Computed values

PET-MAD-S 1.6 (machine-learned potential) predicts that the (110) surface of TaAuAg in P4/nmm (8.1 Å film) has a surface formation energy of 1.7 J/m².
DFT (PBEsol) gives Ti substituting for Mn (next to 6 Mn and 8 V) in V2Mn3Al in P4/mmm (1 in 12) a substitution energy of 0.7 eV.
GFN1-xTB (tight binding) predicts that a neutral S monovacancy (V_S) (site 4 of 7) in MoNb₃S₇Se in #160 (36 atoms per supercell) has a DOS within ~0.4 eV of EF of 0.747 states/eV per atom.
SOGGA predicts that AuBi₂Te in #166 (remark: doubtful: it relaxed to a cell whose proportions differ from the given one's by over 8%) has a ΔEf of -0.1 eV/atom.
PET-MAD-S 1.6 (machine-learned potential) predicts that AgF₅MgZn in #36 has a shear sound speed (polycrystalline) of 2.271 km/s and a Debye temperature ΘD from the average sound velocity of 326.7 K.
DFT (PBEsol) predicts that the (100) surface of Pb4CdS3Se2 in I4mm (4.2 Å film) has a surface formation energy of 0.3 J/m².
vdW-DF3-opt2 predicts that a neutral Se monovacancy (V_Se) (site 1 of 2) in Hg₃S₆Se₂Zn₅ in #156 (48-atom simulation cell, with respect to the elemental phases) (remark: doubtful: it includes the strain energy of another functional's geometry) has a defect formation enthalpy ΔHf of 0.3 eV.
mTASK predicts that Cl₄Os in #65 has a largest atomic spin magnetic moment of 1.608 μB.